Calculated properties

Compound & Space group & System & Method & Remark & Result \\
\hline
Mg2Zn3Se4Te & R3m & neutral Mg vacancy (next to 1 Se and 3 Te), 40-atom cell, from the pure elements & DFT-HSE06 & doubtful: it includes the strain energy of another functional's geometry & formation enthalpy 3.69 eV \\
(100)-oriented tetragonal CaMgSi$_2$P$_4$ surface & I-4 & d$_{slab}$ = 6.3 Å & DFT-PBEsol & - & γ$_{surf}$ 0.87 J/m² \\